Simulation summary

Compound  Case  Method  Remark  Shortest Ag-Ti distance from the solute [angstrom]  Shortest Ag-Mo distance from the solute [angstrom]  Shortest Ag-N distance from the solute [angstrom]  Bader charge of the Ag solute [e]  V_Voronoi of the Ag solute [Å3]
Ag at the coincidence interface of Mo(001) with TiN(001)  most stable site, one solute atom per 0.79 nm², matched at 8:9 surface cells, rotated by 45°, TiN strained by -0.7% and -0.7%  DFT (r2SCAN)  an idealized interface, with no sites tried inside the TiN  2.63  2.74  3.32  -0.82  16.5